First-principles data

## EuZn7Ni8(CN)32 [I-42m]
DFT-HSE06 results
theoretical band gap: 2.14 eV

## W2ZnK3O9 [P21/c]
r2SCAN+U results
shear modulus: 8 GPa
Young's modulus: 23 GPa

## Pd5Ta3Te2(0 0 1) slab [Amm2]
RPBE results
adsorption energy of H by RPBE: -0.62 eV

## PtLa2Ge [P21/m]
DFT-r2SCAN results
net moment: 0.00 μB/atom